low-density non-crystalline SiO2, reaction Si-O + H2 → Si-H + H-O of one molecule with one Si-O bond, at one 1.64 Å bond picked for a low product, with the attacked Si bonded to 4 O, and the leaving O to 2 Si at an angle of 134° to the bond, before the molecule comes by r²SCAN+rVV10 (remark: the glass is a bond-switching model) → Bader atomic charge Q of the attacked silicon centre 3.27 e, Bader charge on the leaving O atom -1.63 e
hydrogenated amorphous silicon (a-Si:H) containing 10% hydrogen (H12Si108 supercell), reaction Si-H + HCl → Si-Cl + H2 of one molecule with one Si-H bond, at one 1.5 Å bond picked as typical, with the attacked Si bonded to H at 1.50, Si at 2.38, Si at 2.39 and Si at 2.41 Å, and the leaving H to 1 Si, at the transition state by r²SCAN+rVV10 (remark: a learned potential made the glass) → Bader atomic charge Q of the attacked silicon centre 0.20 e, Bader charge on the leaving H atom -0.12 e, net Bader charge on the reacting molecule's Cl -0.67 e, net atomic charge of the transferred H from Bader analysis 0.01 e
porous OSG (SiCOH) network of composition Si27C18O45H54 with three Si atoms for every two methyl groups, reaction Si-CH3 + CH3OH → Si-OCH3 + CH4 of one molecule with one Si-CH3 bond, at one 1.84 Å bond picked as typical, with the attacked Si bonded to 3 O and 1 C, and the leaving C to 3 H and 1 Si at angles of 111°, 111° and 111° to the bond, before the molecule comes by r²SCAN+rVV10 (remark: the glass is a bond-switching model) → Bader atomic charge Q of the attacked silicon centre 3.16 e, Bader charge on the leaving C atom -0.76 e